rhombohedral Bi in R-3m, +1.6% biaxial strain in the (11-20) plane by r²SCAN (remark: without LO-TO splitting) => highest zone-center phonon 115 cm-1 [measured: unstrained Bi (A7, R-3m): highest zone-centre phonon 2.9 THz (A1g mode, pump-probe coherent phonon)]
Cs2Zn2SnTe4 in C2/m by HSE (remark: without LO-TO splitting) => highest zone-center phonon 193 cm-1
PdPtCo₂Si₂ in P4mm, +2.25% strain along [110], no Poisson relaxation by r²SCAN (remark: without LO-TO splitting) => highest zone-center phonon 423 cm-1
Sc₂MgO₄ in Imma by HSE (remark: without LO-TO splitting) => highest zone-center phonon 712 cm-1
WMn2Ga in Fm-3m by GGA-PBEsol (remark: without LO-TO splitting) => highest zone-center phonon 277 cm-1
ordered SnS₀.₂₅Se₀.₇₅ in R3̄m, uniaxial strain ε = -3.6% along [11̄00] by r²SCAN (remark: without LO-TO splitting) => highest zone-center phonon 203 cm-1
ordered W₀.₅Mo₀.₅N in P3m1 by GGA-PBEsol (remark: without LO-TO splitting) => highest zone-center phonon 740 cm-1
Sn5SSe3Te in R3m, -0.75% uniaxial strain along [0001] by SevenNet-l3i5 (machine-learned potential) (remark: without LO-TO splitting) => highest zone-center phonon 196 cm-1
Cs₂O₈IBr in I4̄m2, (001) in-plane biaxial strain of +1.5% by GGA-PBEsol (remark: without LO-TO splitting) => highest zone-center phonon 866 cm-1
AuInAt4 in I-4, on the lattice of AgInAt4 by GGA-PBEsol (remark: without LO-TO splitting) => highest zone-center phonon 148 cm-1
In6NP4As in P3m1, at 1 GPa by PET-OMat-S (machine-learned potential) (remark: without LO-TO splitting) => highest zone-center phonon 478 cm-1
SnAgF₆ in P1̄ by MACE-MPA-0 (machine-learned potential) (remark: without LO-TO splitting) => highest zone-center phonon 556 cm-1
Cd4SnTe5 in R-3m, on the lattice of Pb4SnTe5 by MACE-MPA-0 (machine-learned potential) (remark: without LO-TO splitting) => highest zone-center phonon 81 cm-1
Cu₄CdSrO₆ in Pmm2, (001) in-plane biaxial strain of +1.2% by MACE-MPA-0 (machine-learned potential) (remark: without LO-TO splitting) => highest zone-center phonon 541 cm-1
2H-vanadium diselenide by r2SCAN+D3(BJ) (remark: without LO-TO splitting) => highest zone-center phonon 359 cm-1
Ac₂ZnO₄ in I4/mmm by GGA-PBEsol (remark: without LO-TO splitting) => highest zone-center phonon 607 cm-1
TiGeO₄ in I4̄m2 by GGA-PBEsol (remark: without LO-TO splitting) => highest zone-center phonon 743 cm-1
ordered Ca₀.₂₅Sr₀.₇₅S in P4/mmm by PET-OMAD-S (machine-learned potential) (remark: without LO-TO splitting) => highest zone-center phonon 276 cm-1
ZrCu₂MgTe₄ in I4̄2m by PET-OMat-S (machine-learned potential) (remark: without LO-TO splitting) => highest zone-center phonon 241 cm-1
tin sesquisulfide in R3̄m by rVV10 (remark: without LO-TO splitting) => highest zone-center phonon 270 cm-1
SnMg₃SrN₄ in Cm, +2.25% biaxial strain in (001), no Poisson relaxation by HSE (remark: without LO-TO splitting) => highest zone-center phonon 703 cm-1
WV₄Nb in F4̄3m by HSE (remark: without LO-TO splitting) => highest zone-center phonon 414 cm-1
BaMgAg2V2O8 in P-3 by GGA-PBEsol (remark: without LO-TO splitting) => highest zone-center phonon 867 cm-1
gamma-gallium(II) selenide, uniaxial strain ε = +1% along [11̄00] by SevenNet-l3i5+D3(BJ) (machine-learned potential) (remark: without LO-TO splitting) => highest zone-center phonon 284 cm-1 [measured: unstrained GaSe (γ, R3m): highest zone-centre phonon 307.4 cm⁻¹ (single crystal, 298 K, A1 mode, Raman scattering)]